Calculated properties

We ran DFT-PBEsol on Ba2H3Cl (space group P-3m1, trigonal) and found that its G_Hill is 19.49 GPa, its E_Hill is 49.42 GPa, its elastic tensor component C11 is 72.88 GPa, its elastic tensor component C12 is 25.45 GPa and its elastic tensor component C13 is 20.92 GPa.
When Ni3Si (space group Pm-3m) (+4.5% shear strain between [110] and [001]) is calculated with DFT-HSE06, the electronic DOS in a window of about ±0.2 eV centered on the Fermi energy is 0.342 states/eV per atom, the average electron speed at the Fermi level is 1.932 10⁵ m/s, the energy relative to the unstrained structure is 8.936 meV/atom and the shearing stress is 6.210 GPa.
We ran HSEsol on SrCuBiF (space group P4/nmm, tetragonal) and found that its minimum optical phonon frequency ω_min at the Γ point (imaginary modes negative) is 49.99 cm-1.
When Sn2Ge3Si3 (space group R3m, rhombohedral) is calculated with SevenNet-0 (machine-learned potential), the minimum optical phonon frequency ω_min at the Γ point (imaginary modes negative) is 28.09 cm-1.
We ran DFT-PBEsol on Cu2InGaSe4 (space group I-4) and found that its cell volume per atom is 24.2 Å³/atom.
When CaAu2P4 (space group I4/mmm, tetragonal) is calculated with DFT-PBEsol, the electronic DOS in a window of about ±0.2 eV centered on the Fermi energy is 0.344 states/eV per atom, the elastic tensor component C11 is 107.7 GPa, the elastic tensor component C12 is 67.39 GPa, the elastic tensor component C13 is 76.12 GPa, the elastic tensor component C33 is 143.5 GPa and the elastic tensor component C44 is -2.58 GPa.
We ran M06-2X on TaPtAl (space group F-43m, cubic) (uniaxial [110] strain of -3.6%) (remark: doubtful) and found that its theoretical smallest valence-to-conduction band gap at the same k-point is 3.005 eV.
We ran OFR2 on WMo2Al (space group Ama2, orthorhombic) (remark: doubtful: it includes the strain energy of another functional's geometry) and found that its formation energy is -0.19 eV per atom.